orthorhombic barium copper indium sulfide (BaCu3InS4) (Ama2) by GW (G0W0@r²SCAN) → quasiparticle weight at valence top 0.71, quasiparticle weight at conduction bottom 0.79
monoclinic La2O2(SO4) (C2/c) by GW (G0W0@r²SCAN) → quasiparticle weight at valence top 0.77, quasiparticle weight at conduction bottom 0.80
CaTiN2 (Pmmn) by GW (G0W0@r²SCAN) → quasiparticle weight at valence top 0.74, quasiparticle weight at conduction bottom 0.75
K4V2O7 (C2/m) by GW (G0W0@r²SCAN) → quasiparticle weight at valence top 0.75, quasiparticle weight at conduction bottom 0.76